First-principles data

| Crystal | Case | Theory | Remark | Electronic energy of reaction [eV] | ΔG_rxn (200 °C, each gas at 1 bar) [eV] | ΔG_rxn (300 °C, each gas at 1 bar) [eV] | ΔG_rxn (400 °C, each gas at 1 bar) [eV] |
|---|---|---|---|---|---|---|---|
| reaction Ni(Me-amd)2(g) + 3 chd(g) → Ni(s) + 3 C6H6(g) + 2 C2H4(g) + 4 HCN(g) + 6 H2(g) | Me-amd: N,N'-dimethylacetamidinate, chd: 1,3-cyclohexadiene | RPBE//rev-vdW-DF2 | this method missed its lab check, putting depositions too far uphill | 4.77 | -4.01 | -5.49 | -6.98 |
| reaction 1/2 [NiCl2]2(g) + 5/2 SiH4(g) → NiSi2(s) + 1/2 SiCl4(g) + 5 H2(g) | - | r2SCAN+rVV10//rev-vdW-DF2 | this method missed its lab check, putting depositions too far uphill | -3.61 | -4.69 | -4.88 | -5.09 |
| the reaction Rh(EtCp)(chd)(g) + 7 NH3(g) → Rh(s) + C6H6(g) + 7 HCN(g) + 25/2 H2(g) | chd: 1,3-cyclohexadiene | rev-vdW-DF2 | this method missed its lab check, putting depositions too far uphill | 15.12 | 4.20 | 2.52 | 0.82 |
| reaction Cu(dmap)2(g) → Cu(s) + Hdmap(g) + CH3N(CH3)CH2C(CH3)O(g) | Hdmap: 1-dimethylamino-2-propanol, dmap: 1-dimethylamino-2-propoxide | RPBE//rev-vdW-DF2 | this method missed its lab check, putting depositions too far uphill | -1.09 | -2.20 | -2.42 | -2.64 |
| reaction Ru(hfac)2(CO)2(g) + 7/9 (CH3)3CNH2(g) → Ru(s) + 4 CF3CHO(g) + 13/9 CH3CCH(g) + 7/9 HCN(g) + 2 CO(g) | hfac: hexafluoroacetylacetonate | optB88-vdW//rev-vdW-DF2 | this method missed its lab check, putting depositions too far uphill | 9.05 | 2.78 | 1.60 | 0.44 |
| reaction of MoCl5(g) with 5/3 Al(CH3)3(g) to give Mo(s), 5/3 AlCl3(g) and 5/2 C2H6(g) | - | r2SCAN+rVV10//rev-vdW-DF2 | this method missed its lab check, putting depositions too far uphill | -6.06 | -6.26 | -6.34 | -6.40 |
| reaction Ir(CH2CHCH2)(CO)3(g) + 1/4 O2(g) → Ir(s) + CH2CCH2(g) + 3 CO(g) + 1/2 H2O(g) | - | rev-vdW-DF2 | this method missed its lab check, putting depositions too far uphill | 2.04 | -0.43 | -0.90 | -1.36 |
| the reaction 6 AlH3(N(CH3)3)(g) + 2 WOF4(g) → W(s) + WO2F2(g) + 6 AlF(g) + 6 N(CH3)3(g) + 9 H2(g) | - | r2SCAN+rVV10//rev-vdW-DF2 | this method missed its lab check, putting depositions too far uphill | 6.55 | -3.00 | -4.85 | -6.70 |